DFT results

Compound & Symmetry & Case & Functional & Result \\
\hline
Ti3IrRh2 & P4/mmm & (110) surface, 8.2 Å film & HSE06 hybrid DFT & density of states within about 0.2 eV of the Fermi level 0.480 states/eV per atom \\
lanthanum nickel silicide LaNiSi2 & No. 166 & - & DFT (PBEsol) & density of states within about 0.2 eV of the Fermi level 0.403 states/eV per atom; mean Fermi velocity 5.281 10⁵ m/s \\
FeNi5Ga2 intermetallic & No. 139 & (100) face, 7.3 Å thin film & DFT (PBEsol) & density of states within about 0.2 eV of the Fermi level 0.789 states/eV per atom; spin polarisation near the Fermi level -43.40 %; largest spin moment on one atom 3.019 μB \\
ScZr5Ru4 intermetallic & No. 123 & - & DFT (PBEsol) & density of states within about 0.2 eV of the Fermi level 0.829 states/eV per atom; shear modulus (Hill average) 63.22 GPa; Young's modulus (Hill average) 165.6 GPa; elastic constant C11 280.3 GPa; elastic constant C12 99.53 GPa; elastic constant C13 90.41 GPa \\
TaNiCu intermetallic & No. 187 & (11-20) face, 4.1 Å thin film & WC & density of states within about 0.2 eV of the Fermi level 1.017 states/eV per atom \\
MgAgBi intermetallic & No. 216 & (110) face, 16.4 Å thin film & DFT (PBEsol) & density of states within about 0.2 eV of the Fermi level 0.224 states/eV per atom \\
MnFe8 intermetallic & No. 139 & - & HSE06 hybrid DFT & density of states within about 0.2 eV of the Fermi level 0.473 states/eV per atom; spin polarisation near the Fermi level -60.44 %; largest spin moment on one atom 3.459 μB \\
Zr3Ta2C5 & C2/m & (100) surface, 9.3 Å film & AM05 & density of states within about 0.2 eV of the Fermi level 0.555 states/eV per atom \\
Sr6Pt2Au & P-31m & (11-20) surface, 7.4 Å film & HSE06 hybrid DFT & density of states within about 0.2 eV of the Fermi level 0.537 states/eV per atom \\
scandium indium selenide Sc3In2Se6 & - & slab model of the (010) surface, approximately 12 Å thick, indexed in the ordered unit cell, with Ga on the outermost In sites & r2SCAN meta-GGA & density of states within about 0.2 eV of the Fermi level 0.234 states/eV per atom \\
CaPtP & P63/mmc & (11-20) surface, 8.0 Å film & HSE06 hybrid DFT & density of states within about 0.2 eV of the Fermi level 0.429 states/eV per atom \\
ScNi2Al2 & P4/nmm & (100) surface, 7.6 Å film & DFT-LDA & density of states within about 0.2 eV of the Fermi level 0.583 states/eV per atom \\
MgZrZn2 intermetallic & No. 225 & (110) face, 16.1 Å thin film & DFT (PBEsol) & density of states within about 0.2 eV of the Fermi level 0.448 states/eV per atom \\
Bi3AsSe2 & No. 15 & (010) face, 20.7 Å thin film & DFT (PBEsol) & density of states within about 0.2 eV of the Fermi level 0.519 states/eV per atom \\
MgPd6Zn5 intermetallic & No. 65 & (010) face, 18.4 Å thin film & vdW-DF3-opt1 & density of states within about 0.2 eV of the Fermi level 0.329 states/eV per atom \\
BaMg2Au intermetallic & No. 63 & (001) face, 12.6 Å thin film & PBEsol+D3 & density of states within about 0.2 eV of the Fermi level 0.618 states/eV per atom \\
yttrium copper manganese telluride YCuMnTe3 & No. 63 & free-standing 2D crystal, 1L & r2SCAN+rVV10 & density of states within about 0.2 eV of the Fermi level 0.060 states/eV per atom; spin polarisation near the Fermi level 15.20 %; largest spin moment on one atom 4.299 μB \\
Y3Si & Pnma & (010) surface, 13.6 Å film & DFT (PBEsol) & density of states within about 0.2 eV of the Fermi level 1.236 states/eV per atom \\
Cu2ZnAl2 intermetallic & No. 59 & - & r2SCAN+rVV10 & density of states within about 0.2 eV of the Fermi level 0.220 states/eV per atom \\
TaNi2Al intermetallic & - & slab model of the (110) surface, ca. 13 Å thick, outermost nickel exchanged for platinum & DFT (PBEsol) & density of states within about 0.2 eV of the Fermi level 0.554 states/eV per atom \\
HfGe2BiO8 & I-4m2 & (100) surface, 3.4 Å film & r2SCAN meta-GGA & density of states within about 0.2 eV of the Fermi level 0.139 states/eV per atom \\
Pt8Sn intermetallic & No. 139 & - & r2SCAN-L & density of states within about 0.2 eV of the Fermi level 0.991 states/eV per atom \\
Pd2AuCu3 intermetallic & No. 123 & (110) face, 6.4 Å thin film & SOGGA & density of states within about 0.2 eV of the Fermi level 0.396 states/eV per atom \\
Sc5In2Al intermetallic & No. 139 & - & DFT (PBEsol) & density of states within about 0.2 eV of the Fermi level 1.272 states/eV per atom; shear modulus (Hill average) 32.78 GPa; Young's modulus (Hill average) 85.11 GPa; elastic constant C11 104.9 GPa; elastic constant C12 40.84 GPa; elastic constant C13 65.17 GPa \\